Simulation summary

Compound	Symmetry	Case	lab value	Method	Remark	Magnetic moment [μB/atom]
FeIn	P6/mmm, #191	up-up-down spin configuration	-	DFT-PBEsol	-	0.3
EuCo4P3	P4/mmm	+2% biaxial strain in the (001) plane	-	PBEsol+SOC	-	0.9
Fe3Al	Fm-3m	-1.2% uniaxial strain along [111]	unstrained Fe3Al (Fm-3m): saturation moment per atom 1.3 μB	DFT-r2SCAN	-	1.9
CoF6GaRb	P-31c, #163	-	-	DFT-r2SCAN	-	0.3
ZrNi4Sb	F-43m	-1.2% biaxial strain in the (001) plane	-	DFT-PBEsol	-	0.2
Co2Fe4NiPd	P4mm, #99	+2% uniaxial strain parallel to [110]	-	vdW-DF	-	1.9
F4Gd3S2	I4/mmm, #139	-	-	DFT-r2SCAN	doubtful: the run may have ended in a false, metastable or unconverged electronic or spin state	2.3
TiMnPt2	P4/mmm	on the lattice of ZrMnPt2	-	PBEsol+SOC	doubtful	0.7